Simulation summary

Compound & Symmetry & Case & Functional & Remark & Result \\
\hline
bare TiN(100) & - & reaction toluidine → C7H8N* + H* (by N-H scission, with the H going to the surface's N; toluidine = p-toluidine), 1.16 nm² cell & rev-vdW-DF2//r2SCAN+rVV10 & r2SCAN+rVV10 missed its lab check on barriers & E_a from the adsorbed state 0.92 eV; TS energy relative to separated reactants -0.38 eV \\
HF₂⁻-mediated Hf–O bond cleavage in the Hf(OH)₃-OSi(OH)₃ cluster model of hafnium silicate in aqueous solution & - & with 3 extra explicit water molecules and 1 M etchant, route where the new group first attaches to the metal & ωB97M-V/C-PCM//B3LYP-D4 & this method missed its lab check; no saddle was found, so a constrained structure stands in for it; includes the metal's uptake of water; the metal may hold too few waters; forms with a further bridge, which can be much lower, were left out & TS4 Gibbs energy ΔG referenced to the separate reactants at 25 °C (Hf–O bond rupture) -74.9 kJ mol⁻¹ \\
ZrO₂ in the tetragonal P42/nmc structure with Ba replacing 3.12% of the cations, charge-balanced by vacancies on 1.56% of the O sites & - & polar-phase (111) in-plane lattice, ε_∥ = -1%, this phase in its lowest-energy epitaxial orientation, single quasirandom Zr₃₁BaO₆₃ supercell & r2SCAN+rVV10 & - & mean q_B(Ba) 1.53 e; mean q_B(Zr) 2.69 e; mean q_B(O) -1.35 e \\
amorphous InGaO_x (In/Ga = 1/5) & - & O atom (bonded to 2 In and 1 Ga; to 2 In and 2 Ga without the defect; 2.71 Å from the defect) at an O vacancy (charge +2; the missing O was bonded to 1 In and 2 Ga; nearest metals Ga at 2.0 Å, In at 2.4 Å, Ga at 2.5 Å, Ga at 3.4 Å and Ga at 3.7 Å) & LAK on r2SCAN geometries & such values missed their lab check; a learned potential made the glass; the structure isn't a minimum in HSE06; includes a lasting rearrangement of the glass & ¹⁷O quadrupole coupling constant (C_Q) 2.80 MHz \\
cation-codoped polar orthorhombic HfO₂ containing Gd (12.5% of cation sites) and Nb (12.5% of cation sites) & - & zero pressure, single Hf₂₄Gd₄Nb₄O₆₄ SQS realization, uniform (no nucleation or domain walls) switching through the tetragonal phase & PBEsol & the same calculation in r2SCAN+rVV10 missed its lab check; real films switch at far lower fields & intrinsic coercive field for forward switching, from the steepest slope of the energy path 9.4 MV/cm; intrinsic coercive field for backward switching, from the steepest slope of the energy path 11.9 MV/cm \\
α-cristobalite SiO₂(101) surface with a single-silanol density of 4.9 nm⁻² & - & reaction O-SiMe3* + AlMe3 → O-AlMe2* + SiMe4 (inhibitor's displacement; following O-H* + SiMe3(NMe2) → O-SiMe3* + HNMe2; the grafted Si is bonded to one O of the surface), 1.63 nm² surface cell & r2SCAN+rVV10 & - & transition-state interatomic distance of the Al–O bond made in the reaction 1.84 angstrom; transition-state interatomic distance of the Si–C bond made in the reaction 2.40 angstrom; TS bond length of the Si–O bond that is cleaved 2.11 angstrom; TS bond length of the Al–C bond that is cleaved 2.05 angstrom; lower bound on the magnitude of the imaginary frequency at the transition state 191 cm⁻¹ \\
interstitial H near SiO₂ on the (0001) and (000-1) faces of 4H-SiC & - & 1.5 Å into the amorphous SiO2 from interface 2, the C face, (000-1), of 4H-SiC against SiO2, bonded to 2 O at charge +1, bonded to 1 O at charge -1 & HSE06 & one site in one model; includes a wider rearrangement of the stack; the H stays a proton, with its electrons on the stack's own atoms; not converged with the cell's size; its depth differs with its charge; this method missed its lab check; includes rebonding & ΔQ between the relaxed geometries of charge states +1 and -1 15.5 amu^½ Å \\
gaseous BMe2(NH2)⁺ & - & doublet, cation of: aminodimethylborane & ωB97X-D3(BJ) & - & central atom–ligand distance d(B–C) 1.568 angstrom; d(B–N) 1.471 angstrom; C-B-C bond angle 125 degrees; C–B–N angle 118 degrees \\
AlClF on Al-terminated gamma-TiAl(110) & - & - & rev-vdW-DF2 & - & minimum adsorbate–surface Al–Ti distance 2.61 angstrom; shortest bond between an Al atom of the adsorbate and an Al atom of the surface 2.73 angstrom; minimum adsorbate–surface F–Al distance 1.91 angstrom; Al–Cl bond length in the adsorbate 2.14 angstrom; Al–F bond length in the adsorbate 1.85 angstrom \\
a-Si₃N₄ with 4.3 NH₂/nm² and 4.3 NH/nm² & - & reaction [C2H3O2]* + HfCp2Me2 → Me* + [C2H3O2]Hf(C5H5)2Me (HfCp2Me2 = bis(cyclopentadienyl)dimethylhafnium) at a full inhibitor layer of acetic acid (bound by AcOH + NH2* → C2H3O2* + NH3; 4.3 per nm²), 1.16 nm² periodic slab, gas held at 10 Pa & transition-state theory on optB88-vdW//r2SCAN+rVV10 & not checked against measurements; from a constrained structure, not a true saddle; its edge-sharing tetrahedra may be unusually reactive; one patch of a glass that a learned potential made; other bonds change too; the slab has a lower form; the true top may be higher; with estimated vibrations & log10(r_net / s⁻¹) per site at 150 °C, competing reactions neglected -20.9; log10(r_net / s⁻¹) per site at 250 °C, competing reactions neglected -17.5; log10(r_net / s⁻¹) per site at 350 °C, competing reactions neglected -15.2 \\
an As dangling bond (backed by one Al, one Ga and one In) near the interface of Al2O3 on As-terminated In0.5Ga0.5As(001) & - & 1.0 Å into the In0.5Ga0.5As from interface 2, the lower As-terminated (001) face of In0.5Ga0.5As against Al2O3, total charge 0, reaction: As-H + H2O → As-OH + H2 & r2SCAN & one path at one site in one model; an end point may not be fully relaxed; the end is hardly a minimum; more than one step, with one saddle converged; not checked against measurements & reverse energy barrier 0.02 eV \\
missing oxygen atom in amorphous In-Ga-Zn oxide with In, Ga and Zn in the atomic ratio 3:1:2 & - & site-averaged, Fermi level at the conduction band minimum (n-type limit), ½O₂ reference & HSE06 (relaxed in HSE06) & a learned potential made the glass; not checked against measurements & ΔE_f (charge +2) 2.66 eV \\
amorphous In-Ga-Zn oxide (In:Ga:Zn = 1:2:1) & - & O atom (bonded to 2 In and 1 Ga; 3.71 Å from the defect) at an O vacancy (charge +2; the missing O was bonded to 1 In and 2 Ga; nearest metals In at 1.8 Å, Ga at 1.9 Å, Ga at 2.2 Å, Ga at 3.5 Å and Zn at 3.7 Å) & r2SCAN & such values missed their lab check; a learned potential made the glass; includes a lasting rearrangement of the glass & ¹⁷O quadrupole coupling constant (C_Q) 5.09 MHz; asymmetry η_Q of the quadrupole coupling tensor 0.46 \\
wurtzite AlN with Mg on 16.7% of the cation sites and Hf on 16.7% of the cation sites & - & (0001) film at -1% biaxial strain, one quasi-random Al32Mg8Hf8N48 cell & PBEsol & the same calculation in HSE06 missed its lab check & computed VBM–CBM gap (counting any defect levels) 2.27 eV \\
HfZrO4 & Pc & interstitial Pt, an ordered alloy, in the lowest form on its migration path & PBEsol & a rival form or path lies close; not checked against measurements & lowest principal value of the force dipole tensor at defect charge q = 0 (positive when it dilates the crystal) 22.6 eV; intermediate eigenvalue of the elastic dipole tensor in charge state 0 (positive for lattice expansion) 29.2 eV; elastic dipole tensor, max. principal value (q = 0, > 0 for expansion) 34.3 eV \\
reaction Co(iPr-amd)2* → Co(CH3CH(CH2)NC(CH3)NCH(CH3)CH3)(iPr-amd)* + H* on Co/Si-terminated CoSi(100) & - & iPr-amd: N,N'-diisopropylacetamidinate & RPBE//rev-vdW-DF2 & this method puts whole depositions too far uphill; close to its periodic image, so may depend on the cell's size; may be bound too weakly, as this method favours another spin & reaction energy relative to isolated adsorbed species, without coadsorbate interactions 0.05 eV \\